Within r2SCAN+rVV10, Mo4S3Te5 (Cm, No. 8) is found to have a directionally averaged hole effective mass (harmonic mean) of 1.276 m₀.
Within DFT-r2SCAN, Li substituting for Hg in Ag2HgSnTe4 (I-42m) (1 in 4) (remark: doubtful) is found to have a substitutional energy of -1.24 eV.
Within MS0, a neutral missing Zn atom (next to 2 Se and 2 Te) in Cd4Zn2Se5Te (Cm, No. 8) (36-atom supercell) (remark: doubtful: the moment doesn't fit the electron count, so bands are partly filled on this k-mesh) is found to have a total spin moment per cell of 0.927 μ_B and a largest local magnetic moment (spin contribution) of 0.153 μ_B.
A two-dimensional (2D) nanosheet of ScTeI (P3m1, No. 156) (thickness of 4 layers) was studied in rVV10 (remark: doubtful), where its VBM depth below vacuum equals 3.90 eV.
Within DFT-PBEsol, Zn2GaNO2 (100) (Cmc2_1, No. 36) (4.8 Å slab) is found to have a VBM depth below vacuum of 5.55 eV.
A Br-for-O substitution (6-fold site) in Ca2Ga2O5 (Ima2, No. 46) (1/20 substitution) was studied in DFT-PBEsol, where its calculated widest band gap in the vicinity of the Fermi level equals 2.291 eV and its calculated energy gap between occupied and unoccupied states equals 0.000 eV.
Within r2SCAN+SOC, the (11-20) surface of HfNb2WN4 (P-6m2) (7.4 Å film) (remark: doubtful: it includes the strain energy of another functional's geometry) is found to have a surface energy per unit area of 2.22 J m⁻².
PbBi2S4 (R-3m, No. 166) was studied in DFT-HSE06, where its calculated Eg^dir equals 1.367 eV and its directionally averaged hole effective mass (harmonic mean) equals 0.643 m₀.
B2 MoW was studied in EAM (force field), where its G_VRH equals 137.4 GPa, its VRH Young's modulus equals 356.9 GPa, its enthalpy of mixing ΔH_mix with respect to pure Im-3m molybdenum and Im-3m tungsten equals 12.64 meV per atom, its ν (Hill average) equals 0.299, its longitudinal acoustic velocity (polycrystalline average) equals 5.723 km s⁻¹ and its speed of sound (shear waves, polycrystal) equals 3.067 km s⁻¹.
Neutral antisite Pt on the Ag sublattice in PtAgBi6 (R-3, No. 148) (32-atom supercell) was studied in DFT-r2SCAN, where its mean outward relaxation of the nearest neighbours around the defect equals -0.140 Å and its maximum host-atom displacement equals 0.154 Å.
Within optPBE-vdW, Cs substituting for Ba in Ba2LaPd4Sn3 (C222) (1 in 6) is found to have a density of states within about 0.4 eV of the Fermi energy of 0.625 states/eV per atom.
Within HISS+SOC, MgPb4Se5 (100) (C2/m, No. 12) (18.3 Å slab) is found to have a VBM depth below vacuum of 4.87 eV.
S substituting for O (3-fold site) in K3NaMo2O8 (P-3m1) (1 in 24) was studied in DD-RSH-CAM, where its calculated widest band gap in the vicinity of the Fermi level equals 7.027 eV and its calculated energy gap between occupied and unoccupied states equals 7.027 eV.
An Y-for-Ti substitution in cubic Ti2C (doped with 3.12% yttrium) was studied in DFT-r2SCAN, where its lattice parameter a equals 8.671 Å, its average distance from the dopant site to its 3 nearest neighbors equals 2.367 Å and its atomic volume change ΔΩ/Ω0 equals 1.776 %.
Within DFT-r2SCAN, a Cd-for-In substitution (site 2 of 2) in Sc3In2Al3N8 (R3m, No. 160) (doped with 25% cadmium) is found to have a lattice parameter a of 3.096 Å, a lattice parameter c of 61.14 Å, an average distance from the dopant site to its 6 nearest neighbors of 2.378 Å and an atomic volume change ΔΩ/Ω0 of 0.415 %.
Within SevenNet-0 (machine-learned potential), Cs2Cu2CrTe4 (C2/m, No. 12) is found to have a formation energy per atom of -0.55 eV atom⁻¹.
Ba4SiCl4 (C2/m, No. 12) was studied in DFT-HSE06, where its formation energy per atom equals -1.96 eV atom⁻¹.
Sc6Zn5Sn (Cmmm, No. 65) was studied in mBEEF, where its density of states within about 0.4 eV of the Fermi energy equals 0.675 states/eV per atom.
Within DFT-PBEsol, WAs2 (010) (Cmc2_1, No. 36) (11.7 Å slab) is found to have a density of states within about 0.2 eV of the Fermi energy of 0.464 states/eV per atom.
Within DFT-r2SCAN, InGa5As5Sb (Pm, No. 6) is found to have a lattice parameter a of 7.132 Å, a lattice parameter b of 4.118 Å and a lattice parameter c of 10.08 Å.
A neutral Sr vacancy (site 3 of 4) in Sr3Mg2 (P4/mmm) (40-atom cell) was studied in DFT-r2SCAN, where its density of states within about 0.4 eV of the Fermi energy equals 0.999 states/eV per atom.
A Sn-for-Ga substitution (site 1 of 2) in In2Ga2Al3N7 (R3m, No. 160) (1/6 substitution) was studied in MS-PBEl, where its calculated energy gap between occupied and unoccupied states equals 0.000 eV.
Within DFT-r2SCAN, CdIrRhAl (F-43m) (remark: doubtful) is found to have a density of states within about 0.4 eV of the Fermi energy of 0.339 states/eV per atom.
A two-dimensional (2D) nanosheet of Hf3V2S10 (C2/m, No. 12) (thickness of 2 layers) was studied in DFT (LDA), where its magnetic moment equals 0.13 Bohr magnetons per atom.
Within DFT-HSE06, BaLaAl2Ge2 (11-20) (P-3m1, No. 164) (4.3 Å slab) is found to have a calculated bandgap of 0.00 eV.
Within r2SCAN+D3(BJ), Rh8Pd (I4/mmm) is found to have a density of states within about 0.4 eV of the Fermi energy of 1.412 states/eV per atom.
Within DFT-r2SCAN, Fe2P2O7 (010) (P2_1/c, No. 14) (4.9 Å slab) is found to have a magnetic moment of 0.73 Bohr magnetons per atom.
Within CAM-B3LYP, InGa6AlP8 (P1) is found to have a calculated widest band gap in the vicinity of the Fermi level of 3.979 eV and a calculated energy gap between occupied and unoccupied states of 3.979 eV.
Within BLYP, CoNi5 (101) (P4/mmm, No. 123) (11.9 Å slab) is found to have a calculated bandgap of 0.00 eV.
Within DFT-PBEsol, the (10-10) surface of AuInBi (P63mc) (7.8 Å film) is found to have a surface energy per unit area of 0.49 J m⁻².
φ-Mn3Al10 was studied in DFT-HSE06, where its total spin moment per cell equals 13.34 μ_B and its largest local magnetic moment (spin contribution) equals 2.798 μ_B.
Within B1WC, a Cl-for-C substitution in AgBC4N4 (P-43m, No. 215) (1/12 substitution) is found to have a calculated widest band gap in the vicinity of the Fermi level of 2.640 eV, a calculated energy gap between occupied and unoccupied states of 2.640 eV, a total spin moment per cell of 1 μ_B and a largest local magnetic moment (spin contribution) of 0.608 μ_B.